First-principles data

compound	symmetry	system	theory	result
orthorhombic Sc₄TeS₂	Cmcm, #63	-	r2SCAN+rVV10	density 4.37 g/cm³; energy above competing phases 26 meV/atom; cohesive energy 5.26 eV/atom; states at Fermi level 0.58 per eV per atom
tetragonal AgCuHgSiS₄	I-4, #82	temperature: 300	DFT-HSE06	lattice thermal conductivity along c at 300 K by the Boltzmann equation in HSE06 0.79 W/(m K)
ZrTi2O	Cmmm	-	r2SCAN, from the optical spectrum	plasma energy of the free electrons 3.64 eV
tetragonal ZrOTe	P4/nmm, #129	-	optB86b-vdW	energy of formation -2.26 eV/atom
rhombohedral Mg₂CoCr₃S₈	R-3m, #166	-	DFT-r2SCAN	energy of formation -1.11 eV/atom
monoclinic NaCrP₂S₆	P2₁/c, #14	-	DFT-r2SCAN	energy of formation -0.72 eV/atom
monoclinic Fe₇Ni₂	C2/m, #12	-	phonons alone in PBEsol, with the spins held in order, at 300 K	phonon-limited resistivity at 300 K 7.44 μΩ cm; phonon-limited mean free path of electrons at 300 K 23.8 nm
Rb3Ga2As2	R-3m	-	DFT-r2SCAN	width of the hyperbolic range of photon energy 0.00 eV; chroma C* 9; lightness L* 49; redness a* 7; yellowness b* -6; least plasma energy over polarisations 1.28 eV
SrBiO2Cl	Cmcm	-	r2SCAN+rVV10	bulk modulus 50 GPa
Ag2V2O7	P-1	-	r2SCANh	calculated least direct gap 1.48 eV; calculated band gap with spin-orbit coupling 1.44 eV; density 4.66 g/cm³; energy above competing phases 79 meV/atom
monoclinic NdScBr₃	C2/m, #12	-	r2SCAN+rVV10	density 4.79 g/cm³; energy above competing phases 57 meV/atom
monoclinic BaBiZnF₇	P2₁/c, #14	-	r2SCAN+rVV10	energy of formation -3.12 eV/atom